DFT results

## GaP:C (F-43m, [C] = 1.5×10²¹ cm⁻³, 6.25% of the P sublattice), periodic neutral impurities, r2SCAN lattice of the undoped host, spin-orbit coupling neglected
HSE06 on r2SCAN geometries results
remark: not checked against measurements
height of the valence-band maximum (VBM) above the Fermi energy: 0.331 eV
distance of the Fermi level below the bottom of the conduction band: 2.556 eV

## Si (Fd-3m) with In on 0.781% of the Si sites (3.9×10²⁰ cm⁻³), periodic array of neutral dopants, at the undoped r2SCAN lattice, no spin-orbit coupling
TASK on r2SCAN geometries results
remark: not checked against measurements
EV − EF (undoped host with the same number of holes in jellium): 0.187 eV

## InAlP2 (space group P-4m2) with 12.5% of the Al atoms replaced by Zn (1.4×10²¹ cm⁻³), ordered alloy, neutral dopants in a periodic supercell, undoped r2SCAN lattice parameters, without SOC
r²SCAN results
remark: not checked against measurements
height of the valence-band maximum (VBM) above the Fermi energy: 0.258 eV
distance of the Fermi level below the bottom of the conduction band: 2.171 eV

## SiGe:V (F-43m, [V] = 1.5×10²¹ cm⁻³, 6.25% of the Ge sublattice), ordered alloy, neutral dopants in a periodic supercell, undoped r2SCAN lattice parameters, without SOC
TASK on r2SCAN geometries results
remark: not checked against measurements
E_VBM − EF (pristine host, rigid bands, equal hole concentration): 0.501 eV
rigid-band DOS at EF of the host at the same p-type carrier concentration: 5e+21 per eV per cm³

## AlSb (F-43m) with Cd on 3.12% of the Al sites (5.4×10²⁰ cm⁻³), periodic array of neutral dopants, at the undoped r2SCAN+rVV10 lattice, no spin-orbit coupling
LAK on r2SCAN geometries results
remark: not checked against measurements
E_VBM − EF (pristine host, rigid bands, equal hole concentration): 0.180 eV
rigid-band DOS at EF of the host at the same p-type carrier concentration: 4.5e+21 per eV per cm³

## HfS2 in space group P-3m1 doped to 3.1×10²⁰ cm⁻³ with N on the S sublattice (1.04% of sites), bulk layered material, ordered neutral dopants, lattice constants fixed at pristine r2SCAN+rVV10 values, SOC neglected
TASK on r2SCAN+rVV10 geometries results
remark: not checked against measurements
EV − EF (undoped host with the same number of holes in jellium): 0.055 eV

## 2H-MoS2 (P63/mmc) with N on 1.56% of the S sites (5.8×10²⁰ cm⁻³), bulk layered crystal, periodic array of neutral dopants, at the undoped r2SCAN+rVV10 lattice, no spin-orbit coupling
LAK on r2SCAN+rVV10 geometries results
remark: not checked against measurements
E_VBM − EF (pristine host, rigid bands, equal hole concentration): 0.324 eV
rigid-band DOS at EF of the host at the same p-type carrier concentration: 2.9e+21 per eV per cm³

## BP:Be (F-43m, [Be] = 2.7×10²¹ cm⁻³, 6.25% of the B sublattice), periodic neutral impurities, r2SCAN lattice of the undoped host, spin-orbit coupling neglected
TASK on r2SCAN geometries results
remark: not checked against measurements; the Fermi level is uncertain
height of the valence-band maximum (VBM) above the Fermi energy: 0.573 eV
distance of the Fermi level below the bottom of the conduction band: 1.961 eV